Calculated properties

When Ca₂CrVO₆ (No. 14) is calculated with r2SCAN+U, the hole mass (along a) is 2.5 m_e and the hole mass (along b) is 2.7 m_e.